Computed values

| Formula | Case | Functional | Remark | Energy barrier for the surface reaction from the adsorbed initial state [eV] |
|---|---|---|---|---|
| elementary step SiI₂CH₃* → CH₃* + SiI₂* over Mo/Si-terminated MoSi₂(110) (tetragonal phase) | - | r²SCAN+rVV10//rev-vdW-DF2 | the same calculation in rev-vdW-DF2 missed its lab check | 2.12 |
| the reaction Rh(acac)(cod)* → Rh(cyclo[CH2CH2CHCHCH2CHCHCH])(acac)* + H* on Rh(211) precovered with 11.2 B per nm² | 1.78 nm² cell, acac: acetylacetonate, cod: 1,5-cyclooctadiene | r²SCAN+rVV10//rev-vdW-DF2 | the same calculation in rev-vdW-DF2 missed its lab check on clean surfaces' barriers; the surface itself rearranges; the barrier may be far too high, as the path may not begin at the reactant's lowest pose; the slab's lower magnetic state isn't used | 0.90 |